Calculated properties

compound  symmetry  theory  Re ε_r at 633 nm wavelength  dielectric loss factor ε″ at 633 nm wavelength
monoclinic intermetallic Sr5Ir2Zn5  No. 12  r2SCAN  -2.4  12